Computed values

Compound; Space group; Case; Method; Remark; Result
the gas-phase protolysis Si(CH3)4 + CH3C(O)OH → Si(CH3)3(OC(CH3)(O)) + CH4; -; -; CCSD(T)//ωB97X-D3(BJ); the same calculation in ωB97M-V missed its lab check on activation energies; activation enthalpy at 298 K relative to the separated reactants on the singlet surface 172.8 kJ/mol
O-covered ZrN(100) at a coverage of 28.6 O atoms/nm², starting from the clean surface; -; simulation cell with a 0.84 nm² cross-section parallel to the surface; r2SCAN+rVV10; "a rebuilt layer, which a real surface needn't reach; from a provisional projection; its electronic state is in doubt; the slab may be too thin"; "average ICOHP of the intact Zr–N back bonds before surface modification (lifted surface Zr bonded to 5 added O) -3.58 eV; average ICOHP(Zr–N) after modification over the back bonds that remain intact for a lifted surface Zr bound to 5 added O -5.34 eV"
wurtzite AlN; P63mc; Si on Al's site next to a vacancy of Al, net spin 1 μB at charge -1 and 0 μB at charge -2, in a metastable form at charge -1; r²SCAN; "from an extrapolated curve; such barriers missed their lab check, and real ones can be far lower"; classical thermal barrier for hole capture from the 1D configuration-coordinate model, starting charge state -2 1.37 eV
amorphous indium gallium zinc oxide with an atomic ratio of In:Ga:Zn = 3:1:1; -; "O atom (bonded to 3 In; 2.77 Å from the defect) at an O vacancy holding one H (charge +1; as H on metal; the missing O was bonded to 1 In and 2 Ga; nearest metals Ga at 1.9 Å, Ga at 2.2 Å, In at 2.8 Å, In at 3.4 Å and In at 3.5 Å)"; LAK on r2SCAN geometries; "such values missed their lab check; a learned potential made the glass"; ¹⁷O QCC (C_Q) 4.67 MHz
hydroxylated monoclinic HfO2(-111) slab carrying 2.3 terminal OH groups, 2.3 bridging OH groups and 2.3 H2O molecules per square nanometer of surface; -; "surface Hf atom (bonded to 6 O, and to N of the adsorbate; 1.9 Å below the adsorbate-free surface's top heavy atom) beside intact adsorbed pyridine, adsorbate coverage of 0.76 per nm²"; HSE06 ΔSCF on r2SCAN+rVV10 geometries; "its lab check passed, but had no case like this; less sure for a transition metal in a compound"; hafnium 4f7/2 core-electron binding energy shift (ΔCEBE) from the same level in the substrate 0.24 eV
diamond(111), with one H on each top C atom, after adsorbing 9.1 O per nm²; -; 0.88 nm² cell; r2SCAN+rVV10; this method missed its lab check on level shifts; "highest occupied state of the slab's upper half relative to the vacuum level -4.95 eV; lowest empty level of the top half of the slab, measured from vacuum -0.51 eV"
the gas-phase dissociation SiF3(iPr-amd)⁻ → SiF3 + iPr-amd⁻; -; iPr-amd: N,N'-diisopropylacetamidinato; ωB97M-V//ωB97X-D3(BJ); "not checked against measurements; the ion is at best metastable; a dipole-bound anion wouldn't show in this basis"; dissociation energy at 0 K 2.91 eV
Si(100)-(2×1), with one H on each dimer atom; -; "C atom (in C8H11O2Si; bonded to H and 2 C; one of 5 alike) of the adsorbed product of the step Si-H* + SiPh(OMe)3 → Si-SiPh(OMe)2* + MeOH, coverage 0.85 per nm²"; r2SCAN ΔSCF on r2SCAN+rVV10 geometries; "not checked against measurements; the product may have lower forms"; initial-state part of the C 1s shift (relative to C bonded to H and 2 C in gaseous SiPh(OMe)3, a mean over 2 such atoms) 0.35 eV
the reaction Al(C2H5)* + H* → Al* + C2H6* on Al-terminated NiAl(100); -; -; harmonic transition-state theory on RPBE//rev-vdW-DF2; -; "log₁₀(k1/s⁻¹), forward step, per site with θ = 1 for each adsorbed reactant, T = 200 °C -7.0; log₁₀(k1/s⁻¹), forward step, per site with θ = 1 for each adsorbed reactant, T = 300 °C -3.5; log₁₀(k1/s⁻¹), forward step, per site with θ = 1 for each adsorbed reactant, T = 400 °C -1.1; log10(k_rev/s⁻¹) at 300 °C, per site at unit coverages -0.9"
interstitial H near the interface of amorphous SiO2 on β-Ga2O3(-201); -; 5.2 Å into the β-Ga2O3 from interface 2, bonded to 1 O at charge +1, bonded to 2 Ga at charge -1, Fermi level at the VBM of β-Ga2O3, against H2 molecules; HISS; "one site in one model; the H stays a proton, with its electrons on the stack's own atoms; not checked against measurements"; E^f (q = 0) 2.12 eV
a-In-Zn-O (cation ratio In:Zn = 1:3); -; "O atom (bonded to 2 In and 2 Zn; 3.39 Å from the defect) at interstitial H (charge +1; as a hydroxyl; nearest metals Zn at 2.4 Å, Zn at 2.5 Å, In at 2.6 Å, In at 2.7 Å and In at 2.7 Å)"; r²SCAN; "such values missed their lab check; a learned potential made the glass"; "¹⁷O QCC (C_Q) 2.67 MHz; asymmetry parameter of the nuclear quadrupole interaction 0.48"
gas-phase reaction HfCpCl3 + SiCl(OSiH3)3 → HfCl4 + Si(OSiH3)3(cyclo[CHCHCHCHCH]); -; "second reactant: a molecular model of a chloride; surface modeled: silica"; transition-state theory with Eckart tunneling on ωB97M-V//ωB97X-D3(BJ); not checked against measurements; "log10 of the per-collision reaction probability at 100 °C in the high-pressure limit -36.3; log10 of the per-collision reaction probability at 200 °C in the high-pressure limit -30.4; log10 of the per-collision reaction probability at 300 °C in the high-pressure limit -26.5; log10 of the per-collision reaction probability at 400 °C in the high-pressure limit -23.7"
unsupported 6-cation-layer (010) slab cleaved from ferroelectric o-ZrO2 (Pca21); -; polar along c, each face carrying 2 NH3 per 27 Å² surface cell; HSE06 on r2SCAN+rVV10 geometries; not checked against measurements; "E_surf (mean of both faces, relative to the crystal and free NH3 at 0 K) 0.57 J m⁻²; relative energy ΔE taking the bulk m-phase (P21/c) and isolated NH3 at 0 K as zero 222.5 meV per cation"
amorphous indium gallium zinc oxide with an atomic ratio of In:Ga:Zn = 1:3:2; -; "O atom (neighbours Ga at 1.86 Å (which has 4 O), Ga at 1.90 Å (4 O), Zn at 2.08 Å (5 O); 2.82 Å from the defect) at an O vacancy holding one H (charge +1; as H on metal; the missing O was bonded to 2 Ga and 1 Zn; nearest metals Ga at 1.8 Å, Zn at 2.0 Å, Ga at 2.8 Å, Zn at 3.3 Å and Ga at 3.5 Å)"; HSE06 ΔSCF on r2SCAN geometries; "not checked against measurements; a learned potential made the glass; includes a lasting rearrangement of the glass; without the cell's charged background, about 0.2 eV higher per unit of positive charge"; O 1s binding energy relative to the average for oxygen in the defect-free film 0.04 eV
the reaction Mo(C6H6)2* → Mo(cyclo[CCHCHCHCHCH])(C6H6)* + H* on Si-terminated tetragonal MoSi2(112) precovered with 4.8 CH3 per nm²; -; 1.65 nm² cell; harmonic transition-state theory on RPBE//rev-vdW-DF2; "the barrier may be too high, as the path starts above the reactants' lowest state; the barrier may be too low, as DFT didn't follow the whole path; DFT didn't follow the whole path; may be too fast, as any rise to the separated fragments isn't counted"; log10 of the reactive sticking probability at 300 °C, assuming no blocking by the layer -28.0
P-4m2 phase of InAlP2 in which tin substitutes for 12.5% of the indium atoms (1.4×10²¹ dopants per cm³); -; ordered alloy, neutral dopants in a periodic supercell, undoped r2SCAN lattice parameters, without SOC; LAK on r2SCAN geometries; "not checked against measurements; its carriers are neither clearly free nor bound"; "EV(doped) − EV(undoped) with the host cores aligned -0.056 eV; Bloch character retained by the valence band edge 98 %; tin character of the valence band edge 1.2 %; Ev(minority spin) − Ev(majority spin) 0.023 eV; EC(doped) − EC(undoped) with the host cores aligned -0.106 eV; unfolded weight at the conduction band edge Ec 98 %"
a-Ga-Zn-O (cation ratio Ga:Zn = 1:5); -; "O atom (bonded to 1 Ga and 3 Zn; 3.61 Å from the defect) at interstitial H (charge +1; as a hydroxyl; nearest metals Zn at 2.4 Å, Zn at 2.5 Å, Zn at 2.6 Å, Zn at 2.8 Å and Zn at 2.8 Å)"; r²SCAN; "such values missed their lab check; a learned potential made the glass"; "¹⁷O QCC (C_Q) -1.93 MHz; asymmetry parameter of the nuclear quadrupole interaction 0.32"
TiN(001)/m-ZrO2(010)/TiN(001) stack with 5.5 extra O atoms per nm²; -; "added O atom (bonded to 1 Ti at 1.75 Å and 2 Zr at 2.30 to 2.38 Å; 2.5 Å into the monoclinic ZrO2(010) from the electrode's outer plane) at interstitial O (2.5 Å into the monoclinic ZrO2(010) from the electrode's outer plane) in a stack"; r2SCAN ΔSCF; "atoms' shifts narrowly missed their lab check; one small model of the interface; includes a wider rearrangement of the stack; atoms move off their sites; the shift's zero is unsure by a few tenths of an eV"; O 1s core-level shift relative to the mean binding energy 3 to 5.5 Å from the metal in defect-free monoclinic ZrO2(010) -0.83 eV
gallium arsenide; -; Mg_Ga-Li_i, charge 0, atom: As with 3 Ga at 2.45 to 2.46 Å, 1 Li at 2.48 Å and 1 Mg at 2.60 Å, 2.5 Å from the defect; PBEsol ΔSCF on r2SCAN geometries; "such values missed their lab check; one k-point can split like atoms by about 0.3 eV"; ΔBE(As 3d) vs. defect-free bulk -0.24 eV
gaseous B(OH2); -; name: aquaboron; B2GP-PLYP-D3(BJ)//ωB97X-D3(BJ); "not checked against measurements; the neutral has a lower form; this method's vertical and adiabatic electronic energies are in an impossible order, so at least one is poor"; adiabatic electron affinity (optimised anion fragmented but still loosely held together) 5.76 eV
2L GaS in the parallel AbbA BccB structure; -; P = 8 GPa along the layer normal, ABC notation starting at the bottom, uppercase for anion sites; optB86b-vdW; not checked against measurements; "VBM energy with the top-side vacuum level set to zero -5.712 eV; CB edge position vs. top vacuum level -4.076 eV"
β-gallium(III) oxide; C2/m, monoclinic; Li_Ga-Si_Ga, charge 0, spin 1/2, on the Ga site with 4 O at a mean 1.84 Å and the Ga site with 4 O at a mean 1.84 Å, about C1 symmetry, nucleus: O with 2 Ga at 1.89 to 2.01 Å and 1 Li at 1.99 Å, with the most spin; HSE; -; "¹⁷O Fermi contact term -58.1 MHz; electron–nuclear dipolar coupling constant T for ¹⁷O (A∥ = A_iso + 2T) -127 MHz; nuclear quadrupole coupling constant of ¹⁷O -12.5 MHz; nuclear quadrupole coupling asymmetry η 0.50; ∫(ρ↑ − ρ↓) dV over the atom's Voronoi cell 0.837 electrons; l = 0 projected spin population in the atom's PAW sphere 0.013 electrons"
a-Ga-Zn-O (cation ratio Ga:Zn = 2:1); -; "Ga atom (bonded to 5 O; 3.51 Å from the defect) at an O vacancy holding two H (charge +2; as one H on metal and a hydroxyl; the missing O was bonded to 2 Ga and 1 Zn; nearest metals Ga at 1.7 Å, Zn at 2.0 Å, Ga at 2.5 Å, Zn at 2.9 Å and Ga at 3.1 Å)"; r²SCAN; "such values missed their lab check; a learned potential made the glass; includes a lasting rearrangement of the glass"; "⁷¹Ga C_Q -13.5 MHz; asymmetry parameter of the nuclear quadrupole interaction 0.70"
IGZO; P2/m, monoclinic; point defect N_i, Ga and Zn ordered in rows, charge 0, spin 1/2, about Cs symmetry, nucleus: O with 1 Zn at 1.99 Å and 3 In at 2.13 to 2.18 Å, 3.84 Å from the atom with the most spin, mean of 2 alike; HSE; -; "¹⁷O Fermi contact term -4.08 MHz; electron–nuclear dipolar coupling constant T for ¹⁷O (A∥ = A_iso + 2T) -1.38 MHz; nuclear quadrupole coupling constant of ¹⁷O 0.99 MHz; nuclear quadrupole coupling asymmetry η 0.68; ∫(ρ↑ − ρ↓) dV over the atom's Voronoi cell 0.007 electrons; l = 0 projected spin population in the atom's PAW sphere 0.001 electrons"
amorphous In-Ga-Zn oxide (In:Ga:Zn = 2:3:1); -; "Ga atom (bonded to 4 O; 3.43 Å from the defect) at an O vacancy holding one H (charge +1; as H on metal; the missing O was bonded to 2 Ga and 1 Zn; nearest metals Ga at 1.7 Å, Ga at 1.7 Å, Zn at 2.6 Å, Ga at 3.5 Å and Zn at 3.5 Å)"; LAK on r2SCAN geometries; "such values missed their lab check; a learned potential made the glass; includes a lasting rearrangement of the glass"; ⁷¹Ga C_Q 13.0 MHz
O-vacancy defect in an a-In-Zn-O film composition of In:Zn = 1:2 (atomic); -; structure 1, 156 atoms per cell; HISS + transition-state theory with r2SCAN prefactors; "a learned potential made the glass; not checked against measurements"; log10 of the diffusion pre-exponential factor D0 in cm²/s, charge state +2, 100 to 400 °C -0.6
α-cristobalite SiO2(101) with 2.4 OSiMe3 and 2.4 OH per nm²; -; Ta atom (bonded to 5 F, and to O of the surface) of intact adsorbed TaF5, coverage 0.61 per nm²; PBEsol ΔSCF on r2SCAN+rVV10 geometries; "not checked against measurements; one of several forms of this termination; less sure, as electrons probably drifted into a level that the hole pulls down; less sure for a transition metal in a compound"; XPS chemical shift of Ta 4f7/2 vs. Ta bonded to 5 F in TaF5(g) -2.29 eV
Al(111) (clean surface); -; "C atom (in C11H10Co2O5; bonded to H, C and 2 Co) of the adsorbed product of the step CCTBA → CO* + C11H10Co2O5* (CCTBA dissociates at its Co-C bond), adsorbate coverage of 0.91 per nm²"; r2SCAN on r2SCAN+rVV10 geometries; the product may have lower forms; ground-state partial charge on C from Bader analysis -0.31 e
α-aluminum oxide; -; Ga_Al-Va_O, charge +1, spin 1/2, about C1 symmetry, nucleus: O with 3 Al at 1.86 to 1.97 Å and 1 Ga at 1.90 Å, 1.9 Å from the atom with the most spin; HSE; this charge is never the stable one; "¹⁷O Fermi contact term -20.2 MHz; electron–nuclear dipolar coupling constant T for ¹⁷O (A∥ = A_iso + 2T) -5.98 MHz; ∫(ρ↑ − ρ↓) dV over the atom's Voronoi cell 0.035 electrons; l = 0 projected spin population in the atom's PAW sphere 0.002 electrons; p-projected spin magnetization within the atom's PAW sphere 0.028 electrons"
single F atom inserted into amorphous Ru80P20; -; in a single cell, highest saddle point of the easiest unbounded migration path, Ru neighbours at 2.09, 2.16, 2.19, 2.24 Å, ZPE-uncorrected; r²SCAN; "not checked against measurements; for H in metallic glasses such barriers are mostly above the measured ones; a learned potential made the glass"; "activation energy for permeation per atom relative to F2 gas 0.85 eV; activation energy for diffusion 2.04 eV"
hexagonal lanthana; P-3m1, trigonal; point defect Zn_La, charge +2, spin 3/2, about C3v symmetry, nucleus: La with 7 O at 2.35 to 2.80 Å, 2.77 Å from the atom with the most spin, mean of 6 alike; HSE; "a lower, rearranged state exists; the ground state is unsure; the isotropic part lacks core polarization"; "¹³⁹La A-tensor principal component (smallest in magnitude) -4.02 MHz; middle eigenvalue of the ¹³⁹La hyperfine interaction tensor (ordered by absolute value) -4.58 MHz; largest-magnitude principal value of the HFC tensor A(¹³⁹La) -5.64 MHz"
PtAl2; Fm-3m; Cd migration by the vacancy mechanism, on Al's site, paired with a vacancy of Al; r²SCAN; -; "net atomic charge of Cd from Bader analysis, lowest-energy state 0.35 e; magnetic moment of Cd in the lowest-energy state 0 μ_B; relaxation volume in the lowest-energy state 1.9 Å³; shortest Cd–Pt interatomic distance in the most stable configuration 2.66 Å; shortest Cd–Al interatomic distance in the most stable configuration 2.97 Å"